O3-type sodium chromium disulfide by LAK -> largest local spin magnetic moment μ_spin 3.057 μ_B [measured: ordered moment = 2.48 μB (for Cr, powder neutron diffraction)]